Calculated properties

binary-encounter-Bethe (BEB) theory on Hartree-Fock orbitals with an ωB97M-V threshold run on gaseous MnO3, name: manganese trioxide (remark: not checked against measurements; its ionization threshold is unsure) finished: total ionisation cross section σ_ion for 20 eV electrons = 1.10 Å², total ionisation cross section σ_ion for 30 eV electrons = 3.04 Å²